Simulation summary

When Al2Sr3O6 [R-3m, no. 166] is calculated with DFT-r2SCAN, the magnetic moment is 0.00 μB per atom.
When WCd7Hg8Te8S8 [P1, no. 1] is calculated with r2SCAN+rVV10, the magnetic moment is 0.06 μB per atom.
We ran DFT-r2SCAN on Mg4Sn2N [I41/amd] and found that its magnetic moment is 0.00 μB per atom.
We ran r2SCAN+rVV10 on Ni5Co2 [C2/c, no. 15] and found that its magnetic moment is 1.06 μB per atom.
We ran DFT-r2SCAN on Sn2Ba3 [P4/mbm, no. 127] (remark: the magnetic order is undecided) and found that its magnetic moment is 0.09 μB per atom.
We ran DFT-r2SCAN on ZrCuLiTe3 [C2/m, no. 12] and found that its magnetic moment is 0.00 μB per atom.
We ran r2SCAN+rVV10 on CrAgP2S6 [C2/c, no. 15] and found that its magnetic moment is 0.00 μB per atom.
When WV3In12O28 [Imm2, no. 44] is calculated with DFT-r2SCAN (remark: the magnetic order is undecided), the magnetic moment is 0.02 μB per atom.
When B2 GaCo is calculated with DFT-r2SCAN, the magnetic moment is 0.00 μB per atom.
When Tl5PbBi2 [Pbam] is calculated with DFT-r2SCAN, the magnetic moment is 0.00 μB per atom.
We ran DFT-HSE06 on YFeB2O6 [R-3, no. 148] and found that its magnetic moment is 0.00 μB per atom.
When TlGaS [P31m] is calculated with r2SCAN+rVV10, the magnetic moment is 0.00 μB per atom.
We ran DFT-r2SCAN on K3SbO4 [P2/c, no. 13] and found that its magnetic moment is 0.00 μB per atom.
When AlHfScSi2 [Imm2, no. 44] is calculated with DFT-r2SCAN, the magnetic moment is 0.00 μB per atom.
When InAuNb6 [Pm-3, no. 200] is calculated with DFT-r2SCAN, the magnetic moment is 0.00 μB per atom.
We ran DFT-HSE06 on Cu2B2Se3S [C2] and found that its magnetic moment is 0.00 μB per atom.